Simulation summary

At the r²SCAN level, Zr6AlP2 in P-62m shows a mean Bader basin volume (Zr) of 17.6 Å³, a mean Bader basin volume (Al) of 21.5 Å³ and a mean Bader basin volume (P) of 24.4 Å³.

According to r²SCAN, RhPtSn in P63/mmc has a mean Bader basin volume (Rh) of 16.2 Å³, a mean Bader basin volume (Pt) of 18.2 Å³ and a mean Bader basin volume (Sn) of 14.5 Å³.

According to r²SCAN, HfZrPtCu in Amm2 has a mean Bader basin volume (Hf) of 14.3 Å³, a mean Bader basin volume (Zr) of 14.7 Å³, a mean Bader basin volume (Pt) of 25.1 Å³ and a mean Bader basin volume (Cu) of 18.6 Å³.

According to r²SCAN, Pd2SbTe3 in P-3m1 has a mean Bader basin volume (Pd) of 18.9 Å³, a mean Bader basin volume (Sb) of 25.8 Å³ and a mean Bader basin volume (Te) of 28.1 Å³.

At the r²SCAN level, SrSnO3 in Imma shows a mean Bader basin volume (Sr) of 16.1 Å³, a mean Bader basin volume (Sn) of 9.5 Å³ and a mean Bader basin volume (O) of 13.6 Å³.

According to r2SCAN+U, RbFeF4 in Pmmn has a mean Bader basin volume (Rb) of 25.4 Å³, a mean Bader basin volume (Fe) of 7.2 Å³ and a mean Bader basin volume (F) of 14.8 Å³.

At the r²SCAN level, Ni7Pt3 in C2/m shows a mean Bader basin volume (Ni) of 10.3 Å³ and a mean Bader basin volume (Pt) of 16.6 Å³.

At the r²SCAN level, Zr2V3Co in Amm2 shows a mean Bader basin volume (Zr) of 15.5 Å³, a mean Bader basin volume (V) of 15.6 Å³ and a mean Bader basin volume (Co) of 17.2 Å³.

At the r²SCAN level, LaAuGe in P63mc shows a mean Bader basin volume (La) of 22.1 Å³, a mean Bader basin volume (Au) of 26.5 Å³ and a mean Bader basin volume (Ge) of 23.1 Å³.

At the r²SCAN level, Y3PdPt in P-1 shows a mean Bader basin volume (Y) of 19.7 Å³, a mean Bader basin volume (Pd) of 33.8 Å³ and a mean Bader basin volume (Pt) of 35.6 Å³.

According to r2SCAN+rVV10, Cu(O2)F3 in P2/m has a mean Bader basin volume (Cu) of 7.2 Å³, a mean Bader basin volume (O) of 12.9 Å³ and a mean Bader basin volume (F) of 13.0 Å³.

According to r²SCAN, CuPtSnS4 in Imma has a mean Bader basin volume (Cu) of 14.7 Å³, a mean Bader basin volume (Pt) of 16.6 Å³, a mean Bader basin volume (Sn) of 14.6 Å³ and a mean Bader basin volume (S) of 22.1 Å³.